Computed values

Q: What does PBE0 give for Si on Hf's site next to a vacancy of O in HfO2 (Pca21)?
A: The binding energy Eb ((Si_Hf-Vac_O)⁴⁻ from Si_Hf²⁻ + Vac_O²⁻, isolated defects minus complex) is 1.34 eV.